Calculations on the reactant complex of the gas-phase protolysis NiClF + HF → NiF2 + HCl (triplet) with ωB97X-D3(BJ) yield a d(Ni–Cl) for the bond broken by the reaction of 2.08 angstrom, a MBO(Ni–Cl) for the bond broken during the reaction of 1.12, a d(H–F) for the bond broken by the reaction of 0.98 angstrom, a MBO(H–F) for the bond broken during the reaction of 0.80, a Ni–F separation for the bond created by the reaction of 2.13 angstrom and a Ni-F MBO (bond formed on reaction) of 0.29.
Calculations on the gas-phase protolysis Ni(tmeda)Cl2 + CH3CH(CH3)OH → Ni(CH3CH(CH3)O)(tmeda)Cl + HCl (tmeda: tetramethylethylenediamine) with ωB97X-D3(BJ) yield a Ni–Cl bond distance (reacting bond, first reactant) of 2.21 angstrom, a Ni-Cl Mayer BO (reacting bond, reactant 1) of 0.83, a Hirshfeld charge q_Ni in reactant 1 of 0.28 e, a length of the reacting H–O bond in the second reactant of 0.96 angstrom and a Mayer bond index for the H-O bond that reacts in the second reactant of 0.98.
Calculations on the gas-phase ligand exchange NiCp(NO) + AlCl3 → NiCl(NO) + AlCpCl2 with ωB97X-D3(BJ) (remark: spin-contaminated) yield a length of the new nickel–chlorine bond in the first reaction product of 2.07 angstrom, a MBO of the newly formed Ni–Cl bond in product 1 of 1.08 and a Hirshfeld charge q(Ni) in the first product of 0.26 e.